{"formula": "(1 0 3) La₃Rh₄Ge₄ surface", "sg": "Immm", "xc": "DFT-r2SCAN", "E_vac − EF [eV]": 3.26}